DFT results

At the r2SCAN+rVV10//rev-vdW-DF2 level, the surface reaction cyclo[CH(O)CH$_2$CH$_2$CHCHCH](ads) → cyclo[CCH(O)CH$_2$CH$_2$CHCH](ads) + H(ads) on Ru(10$\bar{1}$1) (remark: the same calculation in rev-vdW-DF2 missed its lab check) shows an activation barrier relative to the adsorbed reactant of 0.32 eV.
At the RPBE//rev-vdW-DF2 level, the loss of one B atom from adsorbed BN(CH$_3$)$_2$ to the Mo(110) surface, leaving N(CH$_3$)$_2$* and B* shows an activation barrier relative to the adsorbed reactant of 1.38 eV.